Task: estimate the GGA-PBEsol result for the band of the C-C stretch of CH bonded to two C and Hf (the lower in wavenumber of 2 such; 2 modes per cell) at the reacting site after the step O-Hf(C5H5)2Cl* + H2O → O-Hf(C5H5)2(OH)* + HCl (earlier: HfCp2Cl2 binds at O-H and loses Cl as HCl) on low-cristobalite SiO2(101) (single-silanol coverage: 4.9 nm⁻²) (1.6 nm² cell) (remark: not checked against measurements; another conformer than in r2SCAN+rVV10; the product may have lower forms; rough, from few k-points).
Answer: infrared intensity per cell, sum of the two in-plane polarizations 20 km/mol